Computed values

TiNb2Ga4 [I4/mmm], (101) surface, 4.2 Å film by r2SCAN+SOC -> mean density of states in a window of roughly ±0.2 eV centred on EF 0.711 states/eV per atom